First-principles data

crystal  symmetry  theory  result
Ba5In2P6  Pbam  r²SCAN+rVV10  electron density of states mass 0.98 m_e; effective density of conduction states at 300 K 2.4e+19 per cm³; distance to the next conduction band 0.00 eV; hole mass 0.86 m_e; hole density of states mass 2.3 m_e; effective density of valence states at 300 K 8.8e+19 per cm³
trigonal SrCa2Te3  P-3m1, trigonal  r²SCAN+rVV10  electron density of states mass 0.94 m_e; effective density of conduction states at 300 K 2.3e+19 per cm³; distance to the next conduction band 1.37 eV; hole mass 0.61 m_e; hole density of states mass 0.84 m_e; effective density of valence states at 300 K 1.9e+19 per cm³
monoclinic Rb8ZrMo6O24  C2/m, monoclinic  r2SCAN  electron density of states mass 10 m_e; effective density of conduction states at 300 K 8.1e+20 per cm³; distance to the next conduction band 0.00 eV; hole density of states mass 19 m_e; effective density of valence states at 300 K 2e+21 per cm³; distance to the next valence band 0.01 eV
orthorhombic SiOF2  Pbcm, orthorhombic  r²SCAN+rVV10  electron density of states mass 0.57 m_e; effective density of conduction states at 300 K 1.1e+19 per cm³; distance to the next conduction band 2.53 eV; hole mass 2.5 m_e; hole density of states mass 6.3 m_e; effective density of valence states at 300 K 3.9e+20 per cm³